Relaxed structures from a DFT study of the reaction O-Fe(acac)2* + H2O → O-Fe(OH)(acac)* + Hacac (co-reactant's ligand exchange; following O-H* + Fe(acac)3 → O-Fe(acac)2* + Hacac; the grafted Fe is bonded to one O of the surface) on α-cristobalite SiO2(101) with 4.9 single silanols per nm²

They can include metastable forms and reference structures, such as a clean host or a free molecule. Learned potentials proposed many of the starting structures, and made any amorphous part.

A slab (C10FeH29O68Si32, net moment 5 μB), relaxed in r2SCAN+rVV10 with the first 40 atoms held:
140
Lattice="12.8567 0 0 -2.0524 12.6918 0 0 0 25" pbc="T T F"
H 7.08 2.814 6
H 3.353 5.987 6
H -0.375 9.16 6
H 8.755 12.333 6
H 1.73 0.184 6.474
H 10.859 3.357 6.474
H 7.132 6.53 6.474
H 3.405 9.703 6.474
O 5.86 1.102 7.332
O 2.133 4.275 7.332
O 11.262 7.448 7.332
O 7.535 10.621 7.332
Si 6.589 2.542 7.355
Si 2.862 5.715 7.355
Si -0.866 8.888 7.355
Si 8.264 12.061 7.355
Si 2.254 0.295 7.843
O 9.267 0.518 7.774
Si 11.383 3.467 7.843
O 5.539 3.691 7.774
Si 7.656 6.64 7.843
O 1.812 6.864 7.774
Si 3.929 9.813 7.843
O 10.941 10.037 7.774
O 0 2.816 7.898
O 9.129 5.989 7.898
O 5.402 9.162 7.898
O 1.675 12.335 7.898
Si 5.232 0.017 8.345
O 2.383 1.84 8.29
Si 1.505 3.19 8.345
O 11.512 5.013 8.29
Si 10.634 6.363 8.345
O 7.785 8.186 8.29
Si 6.907 9.536 8.345
O 4.058 11.358 8.29
O 7.806 2.577 8.414
O 4.078 5.75 8.414
O 0.351 8.923 8.414
O 9.481 12.096 8.414
Si 1.648 8.065 8.842
Si 9.106 1.718 8.854
O 10.406 2.676 8.864
Si 5.377 4.895 8.853
O 6.682 5.846 8.863
O 2.954 9.016 8.865
Si 10.782 11.239 8.852
O -0.776 12.197 8.861
O 5.251 0.668 9.823
O 1.531 3.834 9.822
O 10.626 6.983 9.839
O 6.956 10.157 9.83
O 1.419 7.452 10.315
O 8.926 1.139 10.355
O 5.178 4.352 10.362
O 10.608 10.663 10.35
O 0.044 2.176 11.213
O 1.744 11.695 11.212
Si 4.58 0.413 11.268
Si 0.846 3.583 11.254
O 9.17 5.357 11.309
Si 9.973 6.765 11.298
O 5.494 8.496 11.25
Si 6.289 9.906 11.271
O 3.589 1.635 11.628
O -0.17 4.792 11.59
O 5.267 11.124 11.567
O 8.983 7.991 11.651
Si 1.919 7.687 11.83
Si 9.394 1.35 11.893
Si 5.636 4.557 11.901
Si -1.745 10.888 11.876
O 3.384 7.038 12.045
O 7.092 3.906 12.148
O -0.286 10.262 12.125
O 10.868 0.756 12.16
O 2.076 9.247 12.174
O -1.641 12.461 12.233
O 9.473 2.915 12.271
O 5.766 6.113 12.321
O 5.763 0.416 12.383
Si 12.422 1.133 12.364
O 1.986 3.582 12.398
Si 8.635 4.29 12.411
O 11.145 6.757 12.415
Si 4.904 7.482 12.374
O 7.428 9.936 12.419
Si 1.274 10.645 12.374
Si -0.377 5.91 12.744
Si 5.025 12.242 12.704
O 8.348 0.541 12.838
Si 3.324 2.752 12.775
O 4.572 3.784 12.843
O 0.879 6.927 12.812
Si 8.792 9.133 12.793
O 10.045 10.147 12.838
O -0.185 1.822 13.824
O 5.078 8.194 13.821
O 1.62 11.278 13.789
O 8.778 4.906 13.908
O 4.711 11.456 14.123
H 0.726 1.772 14.151
O 2.988 2.083 14.208
H -0.407 4.248 14.237
H 9.665 5.141 14.204
O -0.625 5.187 14.184
H 4.297 8.478 14.346
O 8.675 8.502 14.282
H 5.276 10.694 14.307
H 7.942 7.9 14.437
H 3.63 1.464 14.619
H 6.17 2.733 14.587
H 2.95 6.632 14.564
O 2.957 9.17 15.264
Fe 2.654 11.216 15.335
O 4.887 0.525 15.483
C 2.438 6.87 15.496
C 5.92 2.646 15.648
H 1.578 6.214 15.605
C 2.046 8.316 15.554
H 4.944 3.116 15.776
C 5.853 1.196 16.005
H 0.036 7.841 16.041
C 0.75 8.649 15.963
H -1.552 10.757 15.958
H 6.673 3.177 16.226
H 3.143 6.684 16.311
C 0.334 9.919 16.372
O 1.111 10.93 16.473
C -1.093 10.156 16.749
C 6.819 0.649 16.846
H 11.199 9.232 16.848
O 4.004 11.107 16.806
H 7.574 1.313 17.24
C 4.808 11.994 17.227
H -1.143 10.74 17.669
H 6.515 10.814 17.664
C 5.861 11.52 18.183
H 6.46 12.334 18.583
H 5.386 10.972 18.997

A slab (C10FeH29O68Si32, net moment 1 μB), relaxed in r2SCAN+rVV10 with the first 40 atoms held:
140
Lattice="12.8567 0 0 -2.0524 12.6918 0 0 0 25" pbc="T T F"
H 7.08 2.814 6
H 3.353 5.987 6
H -0.375 9.16 6
H 8.755 12.333 6
H 1.73 0.184 6.474
H 10.859 3.357 6.474
H 7.132 6.53 6.474
H 3.405 9.703 6.474
O 5.86 1.102 7.332
O 2.133 4.275 7.332
O 11.262 7.448 7.332
O 7.535 10.621 7.332
Si 6.589 2.542 7.355
Si 2.862 5.715 7.355
Si -0.866 8.888 7.355
Si 8.264 12.061 7.355
Si 2.254 0.295 7.843
O 9.267 0.518 7.774
Si 11.383 3.467 7.843
O 5.539 3.691 7.774
Si 7.656 6.64 7.843
O 1.812 6.864 7.774
Si 3.929 9.813 7.843
O 10.941 10.037 7.774
O 0 2.816 7.898
O 9.129 5.989 7.898
O 5.402 9.162 7.898
O 1.675 12.335 7.898
Si 5.232 0.017 8.345
O 2.383 1.84 8.29
Si 1.505 3.19 8.345
O 11.512 5.013 8.29
Si 10.634 6.363 8.345
O 7.785 8.186 8.29
Si 6.907 9.536 8.345
O 4.058 11.358 8.29
O 7.806 2.577 8.414
O 4.078 5.75 8.414
O 0.351 8.923 8.414
O 9.481 12.096 8.414
Si 5.378 4.894 8.845
Si 1.653 8.069 8.845
Si 9.1 1.716 8.863
O 10.407 2.671 8.863
O 6.682 5.846 8.864
O 2.953 9.024 8.864
Si 10.78 11.239 8.854
O -0.774 12.193 8.864
O 5.272 0.687 9.803
O 1.508 3.796 9.848
O 10.653 6.982 9.834
O 6.937 10.178 9.816
O 5.163 4.33 10.34
O 1.472 7.504 10.348
O 8.886 1.164 10.367
O 10.605 10.666 10.358
Si 4.602 0.473 11.243
O 1.721 11.762 11.213
O 0.003 2.198 11.304
Si 0.842 3.584 11.304
O 9.186 5.361 11.309
Si 9.998 6.766 11.289
O 5.472 8.565 11.28
Si 6.262 9.983 11.264
O 3.594 1.694 11.545
O 5.257 11.208 11.531
O -0.113 4.842 11.645
O 8.998 7.992 11.606
Si 9.331 1.332 11.92
Si 5.656 4.555 11.861
Si 1.967 7.744 11.867
Si 11.064 10.89 11.895
O 10.806 0.705 12.127
O 7.109 3.895 12.088
O 3.426 7.117 12.134
O 5.812 6.118 12.237
O 2.095 9.323 12.216
O -0.3 10.313 12.156
O 9.464 2.899 12.322
Si 1.255 10.683 12.315
O -1.699 12.457 12.273
O 5.744 0.468 12.368
Si 12.334 1.124 12.405
Si 8.648 4.284 12.401
O 11.163 6.773 12.409
Si 4.981 7.494 12.394
O 7.45 10 12.36
O 1.983 3.532 12.455
Si 3.367 2.752 12.753
O 4.589 3.814 12.827
Si -0.335 5.976 12.788
O 0.909 7.01 12.84
Si 8.746 9.117 12.75
Si 4.967 12.223 12.777
O 8.29 0.556 12.88
O 10.047 10.08 12.856
O 1.595 11.344 13.808
O 12.462 1.742 13.901
O 8.876 4.876 13.902
O 5.299 8.051 13.884
H 8.712 5.814 14.053
O 4.649 11.364 14.077
H 1.018 12.07 14.084
O 3.164 1.971 14.16
H 0.471 2.054 14.183
O 8.452 8.373 14.17
O -0.442 5.338 14.273
H 4.693 8.72 14.262
H 6.406 2.785 14.435
H 11.641 4.793 14.448
H 7.508 8.355 14.386
H 3.937 1.517 14.559
H 2.655 6.866 14.714
O 3.201 9.424 15.133
Fe 3.204 11.328 15.248
O 5.239 0.534 15.279
C 6.206 2.668 15.503
H 5.227 3.114 15.691
C 2.804 7.183 15.747
C 6.192 1.21 15.827
C 2.514 8.646 15.883
H 3.853 6.999 15.99
H 6.969 3.203 16.063
H 2.163 6.587 16.391
O 1.739 11.408 16.44
C 7.173 0.672 16.65
O 4.408 11.099 16.672
C 1.531 9.073 16.778
H 7.922 1.348 17.033
C 1.166 10.403 16.979
C 5.19 12.024 17.053
H 0.981 8.313 17.313
H -0.761 11.239 17.266
H 7.031 11.052 17.428
C 0.007 10.745 17.864
C 6.267 11.586 18
H -0.421 9.866 18.339
H 6.732 12.427 18.507
H 0.329 11.459 18.624
H 5.856 10.887 18.728

A slab (C10FeH29O68Si32, net moment 1 μB), relaxed in r2SCAN+rVV10 with the first 40 atoms held:
140
Lattice="12.8567 0 0 -2.0524 12.6918 0 0 0 25" pbc="T T F"
H 7.08 2.814 6
H 3.353 5.987 6
H -0.375 9.16 6
H 8.755 12.333 6
H 1.73 0.184 6.474
H 10.859 3.357 6.474
H 7.132 6.53 6.474
H 3.405 9.703 6.474
O 5.86 1.102 7.332
O 2.133 4.275 7.332
O 11.262 7.448 7.332
O 7.535 10.621 7.332
Si 6.589 2.542 7.355
Si 2.862 5.715 7.355
Si -0.866 8.888 7.355
Si 8.264 12.061 7.355
Si 2.254 0.295 7.843
O 9.267 0.518 7.774
Si 11.383 3.467 7.843
O 5.539 3.691 7.774
Si 7.656 6.64 7.843
O 1.812 6.864 7.774
Si 3.929 9.813 7.843
O 10.941 10.037 7.774
O 0 2.816 7.898
O 9.129 5.989 7.898
O 5.402 9.162 7.898
O 1.675 12.335 7.898
Si 5.232 0.017 8.345
O 2.383 1.84 8.29
Si 1.505 3.19 8.345
O 11.512 5.013 8.29
Si 10.634 6.363 8.345
O 7.785 8.186 8.29
Si 6.907 9.536 8.345
O 4.058 11.358 8.29
O 7.806 2.577 8.414
O 4.078 5.75 8.414
O 0.351 8.923 8.414
O 9.481 12.096 8.414
Si 9.104 1.716 8.86
O 10.405 2.675 8.865
Si 5.379 4.893 8.85
O 6.681 5.848 8.864
Si 1.652 8.067 8.852
O 2.955 9.02 8.861
Si 10.782 11.237 8.856
O -0.779 12.199 8.861
O 5.228 0.69 9.809
O 1.505 3.834 9.821
O 10.64 6.985 9.834
O 6.944 10.193 9.814
O 8.913 1.147 10.368
O 5.192 4.325 10.351
O 1.476 7.492 10.351
O 10.61 10.655 10.353
Si 4.525 0.462 11.245
O 5.45 8.539 11.195
Si 6.245 9.95 11.237
O 1.675 11.753 11.198
O -0.023 2.23 11.251
Si 0.801 3.625 11.252
O 9.153 5.358 11.28
Si 9.954 6.771 11.273
O 5.213 11.152 11.548
O 3.548 1.702 11.583
O -0.188 4.866 11.562
O 8.948 7.996 11.586
Si 9.343 1.35 11.92
Si 5.616 4.567 11.893
Si 1.914 7.78 11.886
Si 11.074 10.9 11.891
O 10.818 0.777 12.215
O 7.075 3.955 12.212
O 5.746 6.137 12.243
O 3.381 7.166 12.195
O 2.031 9.343 12.212
O -0.321 10.318 12.198
O -1.713 12.48 12.217
O 5.725 0.48 12.34
O 9.424 2.919 12.299
Si 12.375 1.16 12.39
O 1.945 3.644 12.391
Si 8.63 4.317 12.414
O 11.099 6.798 12.418
Si 4.939 7.528 12.361
O 7.39 9.976 12.381
Si 1.238 10.749 12.424
Si 3.277 2.796 12.75
Si -0.402 5.969 12.73
Si 8.726 9.128 12.727
Si 4.942 12.261 12.689
O 4.535 3.822 12.834
O 0.842 6.995 12.822
O 9.99 10.125 12.826
O 8.286 0.533 12.855
O 5.243 8.239 13.8
O 1.571 11.492 13.783
O -0.193 1.819 13.855
O 8.881 4.989 13.883
H 0.73 1.768 14.149
H 6.167 8.208 14.092
O 8.374 8.401 14.148
H 4.829 10.488 14.103
O 4.547 11.419 14.068
O 2.922 2.106 14.167
H 9.798 4.97 14.187
O -0.689 5.22 14.154
H -0.325 4.333 14.261
H 8.748 7.526 14.296
H 3.559 1.451 14.528
H 6.122 2.981 14.749
H 2.897 7.103 14.789
O 2.833 9.566 15.135
O 4.946 0.641 15.248
Fe 2.754 11.423 15.227
H 1.401 6.736 15.689
C 2.307 7.339 15.671
C 1.993 8.804 15.718
C 5.722 2.807 15.752
H 4.706 3.205 15.755
C 5.702 1.335 16.019
C 0.858 9.246 16.405
O 1.28 11.585 16.364
H 6.333 3.34 16.476
H 2.908 7.09 16.551
C 0.557 10.582 16.675
O 3.915 11.213 16.714
H -1.411 11.359 16.655
H 0.18 8.493 16.779
C 6.5 0.806 17.029
C 4.535 12.136 17.329
C -0.717 10.935 17.385
H 7.103 1.492 17.605
H -1.181 10.066 17.846
H 6.17 10.973 18.027
H -0.524 11.702 18.135
C 5.429 11.663 18.436
H 5.936 12.485 18.935
H 4.837 11.103 19.162

A slab (C10FeH29O68Si32, net moment 5 μB), relaxed in r2SCAN+rVV10 with the first 40 atoms held:
140
Lattice="12.8567 0 0 -2.0524 12.6918 0 0 0 25" pbc="T T F"
H 7.08 2.814 6
H 3.353 5.987 6
H -0.375 9.16 6
H 8.755 12.333 6
H 1.73 0.184 6.474
H 10.859 3.357 6.474
H 7.132 6.53 6.474
H 3.405 9.703 6.474
O 5.86 1.102 7.332
O 2.133 4.275 7.332
O 11.262 7.448 7.332
O 7.535 10.621 7.332
Si 6.589 2.542 7.355
Si 2.862 5.715 7.355
Si -0.866 8.888 7.355
Si 8.264 12.061 7.355
Si 2.254 0.294 7.843
O 9.266 0.518 7.774
Si 11.383 3.467 7.843
O 5.539 3.691 7.774
Si 7.656 6.64 7.843
O 1.812 6.864 7.774
Si 3.929 9.813 7.843
O 10.942 10.037 7.774
O 0 2.816 7.898
O 9.129 5.989 7.898
O 5.402 9.162 7.898
O 1.675 12.335 7.898
Si 5.232 0.017 8.345
O 2.383 1.84 8.29
Si 1.505 3.19 8.345
O 11.512 5.013 8.29
Si 10.634 6.363 8.345
O 7.785 8.186 8.29
Si 6.907 9.536 8.345
O 4.058 11.358 8.29
O 7.806 2.577 8.414
O 4.078 5.75 8.414
O 0.351 8.923 8.414
O 9.48 12.096 8.414
Si 5.378 4.892 8.846
Si 1.652 8.066 8.847
Si 10.78 11.241 8.849
Si 9.104 1.716 8.86
O 10.406 2.674 8.863
O 6.68 5.847 8.864
O 2.951 9.023 8.865
O -0.773 12.193 8.865
O 5.251 0.691 9.806
O 1.54 3.825 9.829
O 10.633 6.984 9.839
O 6.925 10.174 9.82
O 5.172 4.302 10.332
O 1.461 7.482 10.342
O 8.922 1.141 10.36
O 10.598 10.674 10.353
O 0.046 2.185 11.23
O 1.803 11.719 11.239
Si 4.62 0.464 11.266
Si 0.86 3.585 11.267
O 9.192 5.375 11.34
Si 9.992 6.783 11.307
O 5.464 8.567 11.297
Si 6.267 9.976 11.279
O 3.581 1.649 11.612
O -0.134 4.813 11.6
O 9.008 8.013 11.65
O 5.266 11.203 11.57
Si 9.383 1.351 11.903
Si 5.662 4.537 11.854
Si 1.959 7.7 11.864
Si 11.081 10.9 11.879
O 10.864 0.747 12.149
O 7.112 3.874 12.098
O 3.423 7.081 12.119
O -0.294 10.291 12.117
O 5.816 6.105 12.192
O 2.08 9.274 12.22
O 9.503 2.923 12.258
Si 1.26 10.652 12.314
O -1.647 12.467 12.257
O 5.791 0.505 12.365
Si 12.405 1.141 12.371
O 1.992 3.566 12.423
Si 8.643 4.282 12.408
O 11.179 6.782 12.411
Si 4.976 7.469 12.386
O 7.456 10 12.37
Si 3.353 2.761 12.772
O 4.591 3.804 12.821
Si -0.351 5.927 12.757
O 0.908 6.946 12.838
Si 8.768 9.153 12.787
Si 5.015 12.267 12.778
O 8.35 0.577 12.873
O 10.059 10.131 12.858
O -0.218 1.827 13.837
O 1.557 11.336 13.788
O 8.723 4.861 13.921
O 5.283 7.99 13.887
O 4.668 11.496 14.129
H 0.694 1.814 14.158
O 3.075 2.077 14.214
H -0.443 4.253 14.232
O -0.595 5.205 14.193
H 9.553 5.248 14.217
O 8.557 8.51 14.257
H 4.639 8.577 14.333
H 6.323 2.814 14.445
H 7.656 8.213 14.435
H 0.858 11.34 14.453
H 3.773 1.539 14.641
H 2.71 6.683 14.741
O 3.269 9.283 15.28
Fe 3.288 11.3 15.358
O 5.12 0.63 15.537
C 6.112 2.777 15.517
H 5.126 3.223 15.657
C 2.886 6.999 15.772
C 6.105 1.345 15.94
C 2.532 8.447 15.915
H 6.869 3.362 16.034
H 3.95 6.858 15.969
H 2.293 6.372 16.432
O 1.533 11.153 16.378
C 7.16 0.863 16.726
C 1.436 8.81 16.701
C 0.986 10.12 16.888
H 7.927 1.57 17.006
O 4.38 11.319 16.972
H -0.999 10.848 17.096
H 0.882 8.015 17.178
C 5.211 12.256 17.225
H 6.983 11.167 17.593
C -0.235 10.377 17.719
C 6.348 11.88 18.123
H -0.641 9.469 18.156
H 8.997 0.047 18.42
H 0.015 11.09 18.507
H 5.959 11.37 19.006

A slab (C10FeH31O69Si32, net moment 1 μB), relaxed in r2SCAN+rVV10 with the first 40 atoms held:
143
Lattice="12.8567 0 0 -2.0524 12.6918 0 0 0 27.5" pbc="T T F"
H 7.08 2.814 6
H 3.353 5.987 6
H -0.375 9.16 6
H 8.755 12.333 6
H 1.73 0.184 6.474
H 10.859 3.357 6.474
H 7.132 6.53 6.474
H 3.405 9.703 6.474
O 5.86 1.102 7.332
O 2.133 4.275 7.332
O 11.262 7.448 7.332
O 7.535 10.621 7.332
Si 6.589 2.542 7.355
Si 2.862 5.715 7.355
Si -0.866 8.888 7.355
Si 8.264 12.061 7.355
Si 2.254 0.295 7.843
O 9.267 0.518 7.773
Si 11.383 3.467 7.843
O 5.539 3.691 7.773
Si 7.656 6.64 7.843
O 1.812 6.864 7.773
Si 3.929 9.813 7.843
O 10.941 10.037 7.773
O 0 2.816 7.898
O 9.129 5.989 7.898
O 5.402 9.162 7.898
O 1.675 12.335 7.898
Si 5.232 0.017 8.345
O 2.383 1.84 8.29
Si 1.505 3.19 8.345
O 11.512 5.013 8.29
Si 10.634 6.363 8.345
O 7.785 8.186 8.29
Si 6.907 9.536 8.345
O 4.058 11.358 8.29
O 7.806 2.577 8.414
O 4.078 5.75 8.414
O 0.351 8.923 8.414
O 9.481 12.096 8.414
Si 1.646 8.066 8.842
Si 9.104 1.717 8.859
O 10.406 2.675 8.864
Si 5.377 4.894 8.855
O 6.682 5.847 8.864
O 2.956 9.011 8.866
Si 10.786 11.239 8.851
O -0.777 12.202 8.861
O 5.257 0.684 9.811
O 1.53 3.84 9.817
O 10.647 6.984 9.836
O 6.924 10.148 9.839
O 1.386 7.474 10.318
O 10.638 10.656 10.349
O 8.926 1.148 10.367
O 5.186 4.347 10.365
O 0.049 2.174 11.21
Si 0.851 3.58 11.249
O 1.795 11.659 11.171
Si 4.592 0.398 11.254
O 9.2 5.317 11.267
Si 9.993 6.73 11.284
O 5.514 8.481 11.31
Si 6.295 9.899 11.3
O 3.57 1.597 11.613
O -0.164 4.788 11.59
O 8.984 7.939 11.646
O 5.269 11.095 11.648
Si 1.911 7.686 11.828
Si 9.395 1.335 11.91
Si 5.637 4.529 11.909
Si -1.702 10.887 11.872
O 3.371 7.007 11.977
O -0.239 10.286 12.142
O 10.876 0.75 12.163
O 7.11 3.915 12.157
O 2.097 9.232 12.214
O -1.632 12.459 12.23
O 9.477 2.899 12.311
O 5.784 0.432 12.352
Si 12.431 1.13 12.363
O 2.002 3.585 12.38
Si 8.656 4.285 12.399
O 5.747 6.081 12.353
O 11.148 6.741 12.417
Si 4.875 7.439 12.377
O 7.484 9.936 12.399
Si 1.331 10.662 12.389
Si -0.371 5.898 12.75
Si 3.317 2.717 12.757
O 4.589 3.722 12.839
O 0.883 6.917 12.822
Si 8.833 9.109 12.754
O 10.085 10.119 12.816
Si 5.012 12.245 12.756
O 8.363 0.518 12.862
O -0.165 1.819 13.821
O 1.68 11.39 13.751
O 8.845 4.975 13.868
O 4.936 8.082 13.87
H 0.751 1.763 14.134
O 2.943 2.046 14.18
H -0.364 4.241 14.248
H 9.753 5.02 14.192
O -0.643 5.162 14.18
H 4.152 8.58 14.206
O 4.657 11.525 14.194
H 8.461 7.545 14.313
O 8.672 8.483 14.252
H 3.559 1.374 14.543
H 2.624 6.816 14.646
H 5.376 10.977 14.647
H 6.057 2.886 14.864
H 5.971 9.122 14.976
O 2.95 9.407 15.094
H 7.274 9.868 15.137
Fe 2.823 11.307 15.218
O 4.913 0.522 15.31
O 6.341 9.929 15.381
C 2.476 7.163 15.669
C 2.129 8.62 15.7
C 5.665 2.683 15.864
H 4.644 3.067 15.88
C 5.665 1.204 16.096
H 1.698 6.56 16.13
H 3.419 7.014 16.201
O 1.297 11.391 16.309
C 0.987 9.036 16.374
H -1.423 10.911 16.5
H 6.271 3.206 16.599
C 0.615 10.365 16.615
H 0.336 8.264 16.758
O 3.896 11.071 16.75
C 6.471 0.661 17.094
C -0.697 10.658 17.279
C 4.509 11.989 17.381
H 7.067 1.343 17.683
H -1.073 9.801 17.832
H -0.601 11.523 17.934
H 6.159 10.85 18.042
C 5.399 11.499 18.482
H 5.874 12.315 19.021
H 4.816 10.889 19.174

A slab (C10FeH31O69Si32, net moment 1 μB), relaxed in r2SCAN+rVV10 with the first 40 atoms held:
143
Lattice="12.8567 0 0 -2.0524 12.6918 0 0 0 27.5" pbc="T T F"
H 7.08 2.814 6
H 3.353 5.987 6
H -0.375 9.16 6
H 8.755 12.333 6
H 1.73 0.184 6.474
H 10.859 3.357 6.474
H 7.132 6.53 6.474
H 3.405 9.703 6.474
O 5.86 1.102 7.332
O 2.133 4.275 7.332
O 11.262 7.448 7.332
O 7.535 10.621 7.332
Si 6.589 2.542 7.355
Si 2.862 5.715 7.355
Si -0.866 8.888 7.355
Si 8.264 12.061 7.355
Si 2.254 0.295 7.843
O 9.267 0.518 7.773
Si 11.383 3.467 7.843
O 5.539 3.691 7.773
Si 7.656 6.64 7.843
O 1.812 6.864 7.773
Si 3.929 9.813 7.843
O 10.941 10.037 7.773
O 0 2.816 7.898
O 9.129 5.989 7.898
O 5.402 9.162 7.898
O 1.675 12.335 7.898
Si 5.232 0.017 8.345
O 2.383 1.84 8.29
Si 1.505 3.19 8.345
O 11.512 5.013 8.29
Si 10.634 6.363 8.345
O 7.785 8.186 8.29
Si 6.907 9.536 8.345
O 4.058 11.358 8.29
O 7.806 2.577 8.414
O 4.078 5.75 8.414
O 0.351 8.923 8.414
O 9.481 12.096 8.414
Si 9.11 1.722 8.848
Si 10.772 11.236 8.848
O 10.408 2.682 8.861
Si 5.377 4.89 8.853
O 6.679 5.847 8.865
Si 1.649 8.07 8.856
O 2.96 9.013 8.864
O -0.775 12.184 8.867
O 5.265 0.626 9.84
O 1.552 3.833 9.818
O 10.68 7.007 9.821
O 6.91 10.151 9.839
O 5.186 4.304 10.348
O 10.486 10.651 10.324
O 8.964 1.154 10.351
O 1.44 7.554 10.378
O 0.172 2.082 11.207
O 9.199 5.316 11.174
Si 10 6.72 11.247
O 1.819 11.581 11.216
Si 4.626 0.323 11.296
Si 0.911 3.523 11.258
O 5.507 8.499 11.331
Si 6.291 9.921 11.309
O 3.591 1.519 11.646
O -0.147 4.695 11.602
O 8.977 7.91 11.608
O 5.299 11.131 11.684
Si 11.065 10.789 11.827
Si 9.458 1.38 11.876
Si 5.666 4.483 11.884
Si 1.903 7.692 11.921
O -0.326 10.128 11.864
O 10.926 0.767 12.144
O 7.155 3.898 12.109
O 3.383 7.081 12.118
O 9.572 2.949 12.254
Si 8.695 4.298 12.334
O 5.75 6.046 12.284
O -1.648 12.34 12.252
O 5.786 0.357 12.423
Si 12.494 1.061 12.356
O 2.073 3.557 12.376
O 11.152 6.683 12.385
Si 4.929 7.43 12.405
O 7.485 9.925 12.401
Si 1.133 10.638 12.36
O 2.002 9.23 12.455
Si -0.38 5.821 12.738
O 8.395 0.639 12.823
Si 3.371 2.665 12.769
O 4.654 3.657 12.836
O 0.875 6.836 12.836
Si 8.779 9.033 12.759
O 10.077 9.994 12.839
Si 5.109 12.286 12.817
O 1.122 11.446 13.718
O -0.077 1.752 13.811
O 8.905 5.028 13.786
O 5.039 8.04 13.912
H 0.849 1.715 14.107
H 9.808 4.979 14.13
H 2.779 9.528 14.105
O 2.988 2.021 14.205
H -0.397 4.176 14.246
O -0.713 5.084 14.157
H 8.621 7.342 14.202
H 5.913 8.328 14.202
O 8.47 8.296 14.18
O 5.092 11.693 14.314
H 3.441 1.207 14.498
H 11.292 7.838 14.569
H 4.357 11.119 14.576
O 2.998 9.958 14.961
O 0.463 9.484 15.445
H 6.627 1.564 15.507
Fe 1.397 11.095 15.518
O 2.453 12.687 15.502
C 11.53 7.991 15.625
H 3.16 9.236 15.58
H 5.157 2.51 15.691
C -0.767 9.368 15.777
H 12.346 0.6 15.888
H -0.584 7.246 15.905
O -0.014 12.191 16.065
C 5.816 1.804 16.2
H 10.615 7.859 16.198
C -1.58 10.41 16.22
C -1.181 11.744 16.33
C 5.072 0.543 16.504
H 10.25 10.172 16.457
C 12.74 0.089 16.77
H 6.23 2.263 17.095
O 1.845 10.692 17.31
H 9.856 12.337 17.313
H 0.383 0.835 17.388
C 5.063 0.01 17.798
C 2.452 11.469 18.126
H 5.579 0.556 18.574
H 3.096 9.977 19.498
C 2.569 10.933 19.521
H 1.571 10.737 19.915
H 3.094 11.619 20.182
